Within r2SCAN, LaPt₄GaAl₂ [R-3m] is found to have an imaginary part of the dielectric constant due to interband transitions at 0.5 eV of 22, an imaginary part of the dielectric constant due to interband transitions at 0.75 eV of 44, an imaginary part of the dielectric constant due to interband transitions at 1 eV of 49, an imaginary part of the dielectric constant due to interband transitions at 1.25 eV of 34, an imaginary part of the dielectric constant due to interband transitions at 1.5 eV of 33 and an imaginary part of the dielectric constant due to interband transitions at 2 eV of 20.

Within r2SCAN+rVV10, Y₂C electride is found to have an imaginary part of the dielectric constant due to interband transitions at 0.5 eV of 18, an imaginary part of the dielectric constant due to interband transitions at 0.75 eV of 13, an imaginary part of the dielectric constant due to interband transitions at 1 eV of 14, an imaginary part of the dielectric constant due to interband transitions at 1.25 eV of 8.9, an imaginary part of the dielectric constant due to interband transitions at 1.5 eV of 9.9 and an imaginary part of the dielectric constant due to interband transitions at 2 eV of 10.

PdSbAs [P2₁3] was studied in r2SCAN, where its imaginary part of the dielectric constant due to interband transitions at 0.5 eV equals 21, its imaginary part of the dielectric constant due to interband transitions at 0.75 eV equals 35, its imaginary part of the dielectric constant due to interband transitions at 1 eV equals 26, its imaginary part of the dielectric constant due to interband transitions at 1.25 eV equals 38, its imaginary part of the dielectric constant due to interband transitions at 1.5 eV equals 38 and its imaginary part of the dielectric constant due to interband transitions at 2 eV equals 36.

KHgIn3 [I4mm] was studied in r2SCAN, where its imaginary part of the dielectric constant due to interband transitions at 3 eV equals 12 and its imaginary part of the dielectric constant due to interband transitions at 5 eV equals 3.0.